[DFT (r2SCAN)] MgCr4S8 (space group R3m): mean Bader charge (Mg) = 1.71 e, mean Bader charge (Cr) = 1.41 e, mean Bader charge (S) = -0.92 e
[DFT (r2SCAN)] Ti4SnC2 (space group R-3m, #166): mean Bader charge (Ti) = 1.27 e, mean Bader charge (Sn) = -0.86 e, mean Bader charge (C) = -2.12 e
[r2SCAN+rVV10] C14H16Cl2N2O6 (space group P-1, #2): mean Bader charge (C) = 0.53 e, mean Bader charge (H) = 0.18 e, mean Bader charge (O) = -1.21 e, mean Bader charge (N) = -1.32 e, mean Bader charge (Cl) = -0.21 e
[DFT (r2SCAN)] YPt2GeSi (space group P4/nmm, #129): mean Bader charge (Y) = 1.83 e, mean Bader charge (Pt) = -1.55 e, mean Bader charge (Ge) = 0.27 e, mean Bader charge (Si) = 1.00 e
[DFT (r2SCAN)] KCuTiSe2S (space group P2_1/m, #11): mean Bader charge (K) = 0.82 e, mean Bader charge (Cu) = 0.35 e, mean Bader charge (Ti) = 1.79 e, mean Bader charge (Se) = -0.92 e, mean Bader charge (S) = -1.12 e
[DFT (r2SCAN)] LaY2Pt2AgIn3 (space group Amm2, #38): mean Bader charge (La) = 1.47 e, mean Bader charge (Y) = 1.73 e, mean Bader charge (Pt) = -1.79 e, mean Bader charge (Ag) = -0.87 e, mean Bader charge (In) = -0.16 e
[DFT (r2SCAN)] CaAg(SO4)2 (space group P-1): mean Bader charge (Ag) = 1.14 e, mean Bader charge (Ca) = 1.70 e, mean Bader charge (S) = 4.06 e, mean Bader charge (O) = -1.37 e
[DFT (r2SCAN)] MgAg6Al (space group P-6m2): mean Bader charge (Mg) = 1.57 e, mean Bader charge (Ag) = -0.43 e, mean Bader charge (Al) = 1.01 e
[DFT (r2SCAN)] FeNi5Zn4 (space group P4/mmm, #123): mean Bader charge (Fe) = 0.43 e, mean Bader charge (Ni) = -0.26 e, mean Bader charge (Zn) = 0.22 e
[DFT (r2SCAN)] Cs2Au2Hg (space group C2/c): mean Bader charge (Cs) = 0.75 e, mean Bader charge (Au) = -0.64 e, mean Bader charge (Hg) = -0.22 e
[DFT (r2SCAN)] Mn2TiGa (space group Fm-3m): mean Bader charge (Mn) = -0.16 e, mean Bader charge (Ti) = 0.94 e, mean Bader charge (Ga) = -0.63 e
[DFT (r2SCAN)] Gd2RhAu (space group Amm2): mean Bader charge (Gd) = 1.49 e, mean Bader charge (Rh) = -1.47 e, mean Bader charge (Au) = -1.51 e
[DFT (r2SCAN)] ScPdSn (space group P-62m, #189): mean Bader charge (Sc) = 1.55 e, mean Bader charge (Pd) = -0.94 e, mean Bader charge (Sn) = -0.61 e
[DFT (r2SCAN)] Zr2Co3Cu4 (space group Fmmm, #69): mean Bader charge (Zr) = 1.59 e, mean Bader charge (Co) = -0.44 e, mean Bader charge (Cu) = -0.47 e
[DFT (r2SCAN)] Ti2NiPdSn2 (space group Pm, #6): mean Bader charge (Ti) = 1.43 e, mean Bader charge (Ni) = -1.13 e, mean Bader charge (Pd) = -1.47 e, mean Bader charge (Sn) = -0.13 e
[DFT (r2SCAN)] CrRh5Al4 (space group P4/mmm, #123): mean Bader charge (Cr) = 0.87 e, mean Bader charge (Rh) = -1.85 e, mean Bader charge (Al) = 2.10 e
[DFT (r2SCAN)] Pd5Cu3 (space group Cmmm, #65): mean Bader charge (Pd) = -0.17 e, mean Bader charge (Cu) = 0.28 e
[r2SCAN+rVV10] C2H8N10 (space group P21/c): mean Bader charge (C) = 1.79 e, mean Bader charge (H) = 0.49 e, mean Bader charge (N) = -0.75 e
[r2SCAN+rVV10] C4H5NO3 (space group P2_12_12_1, #19): mean Bader charge (C) = 0.74 e, mean Bader charge (H) = 0.21 e, mean Bader charge (O) = -1.07 e, mean Bader charge (N) = -0.76 e
[r2SCAN+rVV10] Ba2Ca2Sb2O (space group I4/mmm, #139): mean Bader charge (Ba) = 1.30 e, mean Bader charge (Ca) = 1.43 e, mean Bader charge (Sb) = -1.96 e, mean Bader charge (O) = -1.54 e
[DFT (r2SCAN)] RbNa2PO4 (space group I-42m): mean Bader charge (Rb) = 0.85 e, mean Bader charge (Na) = 0.88 e, mean Bader charge (P) = 3.84 e, mean Bader charge (O) = -1.61 e
[DFT (r2SCAN)] Y2Pt6Si (space group C2/m, #12): mean Bader charge (Y) = 1.86 e, mean Bader charge (Pt) = -0.89 e, mean Bader charge (Si) = 1.59 e
[r2SCAN+rVV10] Tl3ScPu2Te6 (space group C2/m, #12): mean Bader charge (Tl) = 0.48 e, mean Bader charge (Sc) = 1.70 e, mean Bader charge (Pu) = 1.57 e, mean Bader charge (Te) = -1.05 e
[r2SCAN+rVV10] KLiPaSe3 (space group P21/m): mean Bader charge (K) = 0.83 e, mean Bader charge (Li) = 0.87 e, mean Bader charge (Pa) = 2.10 e, mean Bader charge (Se) = -1.27 e